According to transition-state theory on optB88-vdW//r2SCAN+rVV10 (no better than guessing on published processes), the initial uptake of tetrakis(ethylmethylamido)hafnium with no inhibitor on clean (111) surface of copper in comparison with amorphous InGaZnO<sub>4</sub> bearing 6.9 OH per square nanometer (partial pressure of the precursor: 10 Pa) (remark: r2SCAN+rVV10 missed its lab check on sticking probabilities; first steps on ideal surfaces, not a film's selectivity; one patch of a glass that a learned potential made; the slab has a lower form; this approach missed its lab check on selectivity; uptake on Cu(111) may be too high; uptake on InGaZnO4 may be too high) has a log10 of the uptake rate on Cu(111) over that on InGaZnO4 (150 °C) of 0.0, a log10 of the uptake rate on Cu(111) over that on InGaZnO4 (250 °C) of 0.0 and a log10 of the uptake rate on Cu(111) over that on InGaZnO4 (350 °C) of -0.3.